Computed values

| Crystal | Space group | System | Theory | Remark | Result |
|---|---|---|---|---|---|
| hexagonal Ca2CuZn2P3 | P63/mmc | (10-12)-oriented surface, half a plane of Ca termination above Cu (out of CuP2), 2 P (out of CuP2), Zn, half a plane of Ca and Zn, from the bulk band edges | r2SCAN | - | electron affinity 2.28 eV |
| double perovskite Ca2FeSbO6 | - | (10-1)-oriented surface, 2 O termination above O, from the bulk band edges | HSE06 | - | electron affinity 3.37 eV |
| HfO2 | Pca21 | Ti on Hf's site next to a vacancy of Hf | PBE0 | Ti_Hf–v_Hf(-4) may not be converged; Ti_Hf–v_Hf can rearrange into a lower defect | transition level (2-/4-) above E_v 2.36 eV |
| cubic SrB6 (strontium hexaboride) | Pm-3m | (100)-oriented surface, half a plane of Sr termination above B | r2SCAN | - | E_surf 2.74 J m-2 |
| SiSe2 | I-42d | N on Se's site, in the growth that favours it most | r2SCAN+rVV10 with HSE06 band edges | further charges may be stable | charge-state 0 formation energy (E_F at the VB maximum) 2.54 eV; charge-state -1 formation energy (E_F at the VB maximum) 3.10 eV |
| rhombohedral HfZrCN | R3m | (0001)-oriented surface, half a plane of N termination above Zr | r2SCAN | - | WF 4.79 eV |
| trigonal AgAsTeO6 | P-31c | self-localized hole | r2SCAN | - | energy gain upon self-trapping 0.24 eV; trap level above the valence band edge 0.65 eV; strain energy of the distorted lattice 0.41 eV |
| rutile tin dioxide | - | Zn–N defect pair (Zn_Sn–N_O) | HSE06 | N_O–Zn_Sn(+5) may not be converged | transition level (5+/3+) above E_v 0.09 eV; transition level (5+/3+) below E_c 2.75 eV |